r2SCAN+rVV10 with PBEsol's Born charges and ε∞ run on rutile TiO2 with 4 Ti replaced by In and 2 oxygen vacancies in a supercell of 8 formula units, lowest arrangement found, stress-free, space group Imma, the ideal rutile cell's axes a ≤ b, single domain at 0 K and fixed strain (remark: this method missed its lab check; the rutile cell is probably only metastable; undoped rutile TiO2 comes out much too soft) finished: permittivity between fields of ±1 MV/cm (along c) = 25.6, polarization induced by 1 MV/cm (along c) = 2.18 μC/cm², energy density stored at 1 MV/cm (along c) = 1.08 J/cm³
PBEsol run on Sc/F co-doped SrTiO3 perovskite (1 Sc replacing Ti and 1 F replacing O per 8 f.u.), T = 0 K, single domain, strain fixed at the zero-stress geometry, most favorable configuration found, SG Cm, pseudocubic a ≤ b ≤ c (remark: the same calculation in r2SCAN+rVV10 missed its lab check; seems to include a switch that may be irreversible; the cell is polar, so this may be a frozen ferroelectric's response; omits the quantum motion that keeps real SrTiO3 non-polar) finished: permittivity between fields of ±1 MV/cm (along b) = 198, polarization induced by 1 MV/cm (along b, in the stiffer sense) = 12.47 μC/cm², energy density stored at 1 MV/cm (along b, in the stiffer sense) = 4.55 J/cm³, polarization induced by 1 MV/cm (along b, in the softer sense) = 22.38 μC/cm², energy density stored at 1 MV/cm (along b, in the softer sense) = 5.08 J/cm³
PBEsol run on TiO2:Zr (rutile, 1 Zr_Ti in 8 f.u.), (101) film coherently strained to RuO2, space group P-1, ideal rutile axes, single domain, T = 0 K, constant strain (remark: the same calculation in r2SCAN+rVV10 missed its lab check; functionals disagree on whether it's polar; for one orientation of the dopants; undoped rutile TiO2 comes out much too soft) finished: permittivity between fields of ±1 MV/cm (normal to the film) = 316, polarization induced by 1 MV/cm (normal to the film) = 27.87 μC/cm², energy density stored at 1 MV/cm (normal to the film) = 8.45 J/cm³
PBEsol run on anatase modification of TiO2, pseudomorphic (001) layer, biaxial strain ε_∥ = 0%, I41/amd, indexed on the ideal anatase cell with b ≥ a, one domain, constant-strain conditions at 0 K (remark: the same calculation in r2SCAN+rVV10 missed its lab check) finished: permittivity between fields of ±1 MV/cm (normal to the film) = 29.6, polarization induced by 1 MV/cm (normal to the film) = 2.53 μC/cm², energy density stored at 1 MV/cm (normal to the film) = 1.26 J/cm³
PBEsol run on perovskite BaTiO3 with 2 Zr for Ti in 8 formula units, one quasi-random cell, stress-free, space group Cm, pseudocubic axes a ≤ b ≤ c, single domain at 0 K and fixed strain (remark: the same calculation in r2SCAN+rVV10 missed its lab check; the cell is polar, so this may be a frozen ferroelectric's response) finished: permittivity between fields of ±1 MV/cm (along b) = 54.4, polarization induced by 1 MV/cm (along b, in the stiffer sense) = 4.18 μC/cm², energy density stored at 1 MV/cm (along b, in the stiffer sense) = 2.05 J/cm³, polarization induced by 1 MV/cm (along b, in the softer sense) = 5.28 μC/cm², energy density stored at 1 MV/cm (along b, in the softer sense) = 2.78 J/cm³
PBEsol run on oxygen-deficient Sc-doped rutile TiO2 (2 Ti-site Sc and 1 O vacancy in 8 f.u.), most stable configuration found, (101)-oriented film coherently strained on IrO2, P1 symmetry, axes of the ideal rutile cell, monodomain, 0 K, fixed strain (remark: the same calculation in r2SCAN+rVV10 missed its lab check; undoped rutile TiO2 comes out much too soft) finished: permittivity between fields of ±1 MV/cm (normal to the film) = 44.3, polarization induced by 1 MV/cm (normal to the film, in the stiffer sense) = 3.77 μC/cm², energy density stored at 1 MV/cm (normal to the film, in the stiffer sense) = 1.86 J/cm³
r2SCAN+rVV10 with PBEsol's Born charges and ε∞ run on rutile TiO2 with 1 Al for Ti and 1 Ta for Ti in 8 formula units, lowest arrangement found, (110) film at 0% biaxial strain, space group Cm, the ideal rutile cell's axes a ≤ b, single domain at 0 K and fixed strain (remark: this method missed its lab check; for one orientation of the dopants; seems to include a switch that may be irreversible; the cell is polar, so this may be a frozen ferroelectric's response; undoped rutile TiO2 comes out much too soft) finished: permittivity between fields of ±1 MV/cm (normal to the film) = 203, polarization induced by 1 MV/cm (normal to the film, in the stiffer sense) = 12.86 μC/cm², energy density stored at 1 MV/cm (normal to the film, in the stiffer sense) = 6.47 J/cm³
r2SCAN+rVV10 with PBEsol's Born charges and ε∞ run on a (111) superlattice of perovskite SrTiO3 and CaHfO3, 1 and 1 cation planes in turn, stress-free, space group Pc, pseudocubic axes a ≤ b ≤ c, single domain at 0 K and fixed strain (remark: this method missed its lab check; the cell is polar, so this may be a frozen ferroelectric's response; omits the quantum motion that keeps real SrTiO3 non-polar) finished: permittivity between fields of ±1 MV/cm (normal to the layers) = 45.9, polarization induced by 1 MV/cm (normal to the layers, in the stiffer sense) = 3.91 μC/cm², energy density stored at 1 MV/cm (normal to the layers, in the stiffer sense) = 1.95 J/cm³, polarization induced by 1 MV/cm (normal to the layers, in the softer sense) = 4.05 μC/cm², energy density stored at 1 MV/cm (normal to the layers, in the softer sense) = 2.02 J/cm³
LDA run on rutile TiO2 supercell (8 formula units) containing 1 interstitial Li plus 1 In substituting for Ti, lowest-energy ordering found, stress-free lattice, symmetry P1, ideal rutile axes chosen so that a ≤ b, single domain, mechanically clamped response at 0 K (remark: the same calculation in r2SCAN+rVV10 missed its lab check; functionals disagree on how polar it is; seems to include a switch that may be irreversible; the cell is polar, so this may be a frozen ferroelectric's response; undoped rutile TiO2 comes out much too soft) finished: permittivity between fields of ±1 MV/cm (along c) = 127, polarization induced by 1 MV/cm (along c, in the stiffer sense) = 8.98 μC/cm², energy density stored at 1 MV/cm (along c, in the stiffer sense) = 4.29 J/cm³, polarization induced by 1 MV/cm (along c, in the softer sense) = 13.37 μC/cm², energy density stored at 1 MV/cm (along c, in the softer sense) = 4.37 J/cm³
PBEsol run on perovskite SrTiO3 supercell of 4 formula units with 1 O replaced by N and another 1 by F, most favorable arrangement found, cell and ions relaxed, space group P1, pseudo-cubic axes with a ≤ b ≤ c, monodomain fixed-strain response at 0 K (remark: the same calculation in r2SCAN+rVV10 missed its lab check; functionals give different space groups; the cell is polar, so this may be a frozen ferroelectric's response; omits the quantum motion that keeps real SrTiO3 non-polar) finished: permittivity between fields of ±1 MV/cm (along b) = 120, polarization induced by 1 MV/cm (along b, in the stiffer sense) = 10.55 μC/cm², energy density stored at 1 MV/cm (along b, in the stiffer sense) = 5.06 J/cm³, polarization induced by 1 MV/cm (along b, in the softer sense) = 10.58 μC/cm², energy density stored at 1 MV/cm (along b, in the softer sense) = 5.08 J/cm³
PBEsol run on oxygen-deficient Mg-doped rutile TiO2 (1 Ti-site Mg and 1 O vacancy in 16 f.u.), lowest-energy configuration found, relaxed at zero stress, space group Cm, ideal rutile axes a ≤ b, single domain, clamped, 0 K (remark: the same calculation in r2SCAN+rVV10 missed its lab check; the cell is polar, so this may be a frozen ferroelectric's response; undoped rutile TiO2 comes out much too soft) finished: permittivity between fields of ±1 MV/cm (along b) = 170, polarization induced by 1 MV/cm (along b, in the stiffer sense) = 14.06 μC/cm², energy density stored at 1 MV/cm (along b, in the stiffer sense) = 6.36 J/cm³, polarization induced by 1 MV/cm (along b, in the softer sense) = 15.92 μC/cm², energy density stored at 1 MV/cm (along b, in the softer sense) = 7.44 J/cm³
PBEsol run on rock-salt MgO supercell with 8 of its 16 Mg atoms replaced by Be, most favorable arrangement found, cell and ions relaxed, space group P1, pseudo-cubic axes with a ≤ b ≤ c, monodomain fixed-strain response at 0 K (remark: not checked against measurements; the rock-salt cell is probably only metastable; the rock-salt cell is far from its ideal form; r2SCAN+rVV10 misses the rise in permittivity seen in real (Be,Mg)O films) finished: permittivity between fields of ±1 MV/cm (along a) = 10.0, polarization induced by 1 MV/cm (along a, in the stiffer sense) = 0.79 μC/cm², energy density stored at 1 MV/cm (along a, in the stiffer sense) = 0.40 J/cm³, polarization induced by 1 MV/cm (along a, in the softer sense) = 0.81 μC/cm², energy density stored at 1 MV/cm (along a, in the softer sense) = 0.40 J/cm³